DFT results

## Sn2SeS3 [R-3m]
r2SCAN meta-GGA results
lowest optical phonon at the zone centre (negative if imaginary): 59.67 cm⁻¹

## rhombohedral Pb2S3 [R-3m]
rVV10 results
remark: without LO-TO splitting
top optical phonon: 215 cm⁻¹

## Ti5Pd [Cmmm]
r²SCAN+SOC results
density of states within about 0.2 eV of the Fermi level: 1.235 states/eV per atom

## chalcopyrite ZnGeAs2
r2SCAN meta-GGA results
lowest optical phonon at the zone centre (negative if imaginary): 74.77 cm⁻¹
mean lattice thermal conductivity at 300 K: 19.76 W/(m K)
lattice thermal conductivity across the c axis at 300 K: 19.26 W/(m K)
lattice thermal conductivity along the c axis at 300 K: 20.74 W/(m K)
mean lattice thermal conductivity at 300 K with a single isotope of each element: 20.40 W/(m K)
measured: thermal conductivity = 0.114 W/(cm K) (chalcopyrite), thermal conductivity = 0.11 W/(cm K) (300 K)